DFT (PBEsol) gives S substituting for Ti at the (113) twin boundary in C54 TiSi2 (1.4 solute atoms per nm², with a the shortest axis and c the longest) (remark: not checked against measurements) a segregation energy from the same sort of site in bulk TiSi2 (negative if bound) (most stable site) of -2.24 eV.